DFT results

SiO2/4H-SiC (polar faces), C atom (bonded to 1 H at 1.10 Å and 3 Si at 1.86 to 1.87 Å; bonded to the added H; 1.0 Å into the 4H-SiC from the interface at the Si face (0001) of 4H-SiC) at a Si vacancy with added 3 H (charge 0; spin moment 1 μB; 3.1 Å into the 4H-SiC from the interface at the Si face (0001) of 4H-SiC) in a stack by HSE06 (remark: one small model of the interface) => ground-state intrinsic atomic orbital charge q_IAO of C -1.02 e